Computed values

With GAM, we obtain for As1 Cl3 Zn3 (Pm) a ΔH$_{f}$ of -0.76 eV/atom.